First-principles data

1. Ba₂GaNbO₆ (No. 123), uniaxially strained by -1.6% along [100]: MACE-MPA-0 (machine-learned potential) min. optical phonon freq. at Γ (imag. as negative) -101.6 cm-1
2. Mg₄CdZnS₆ (No. 10): DFT (PBEsol) direction-averaged hole mass m_h (harmonic mean) 0.743 m0